Simulation summary

r2SCAN predicts that substitutional Ge on the As site at the Ga-core 30° Shockley partial in cubic GaAs (F-43m, #216) (Burgers vector 1/6⟨112⟩, line along ⟨110⟩, glide plane (111), core structure: glide set, with its core atoms paired along the line, one defect per 16.0 Å of line) has a nearest-neighbour distance of Ge in the bulk, charge state -1 of 2.40 Å and a Lowdin charge of Ge, bulk defect in charge state -1 of -0.16 e.
r2SCAN predicts that Ge_i in amorphous AlN (charge +4, mean over cells' lowest sites) (remark: this method missed its lab check; a learned potential made the glass) has a nearest-neighbor distance of Ge of 1.82 Å.